The (0001) surface plane of MgMn2F6 in R-3 (slab thickness = 20.3 Å) was studied in TM (remark: doubtful: it includes the strain energy of another functional's geometry), where its γ_surf equals 0.39 J m⁻². Within GGA-PBEsol, the (001) surface plane of WRu12 in Im-3 (slab thickness = 3.6 Å) is found to have a density of states within about 0.2 eV of the Fermi energy of 1.355 states/eV per atom.